DFT results

Task: estimate the DFT-PBEsol result for LuGeBi (Cmcm).
Answer: lowest zone-center optical phonon frequency (negative if imaginary) 50.71 cm^-1

Task: estimate the DFT-r2SCAN result for TiTa2Si2C5 (P3m1) (under biaxial strain of -4.5% in the (11-20) plane).
Answer: lowest zone-center optical phonon frequency (negative if imaginary) 55.59 cm^-1